Calculated properties

triclinic C20H28N8Na2NiO6 in #2, (012) slab, terminated by N (out of NH) over H (out of 3 H), C (out of C2O), H (out of CNH), CN (out of C2NH2), H (out of CH), C (out of CH), CH2 (out of C2NH2), OH, CN (out of CNH), CO (out of C2O), 2 H (out of 3 H), Na, H (out of NH) and C
functional: r²SCAN+rVV10
filled surface states above valence top: 0.18 eV
tensile surface stress averaged over directions: 0.1 N/m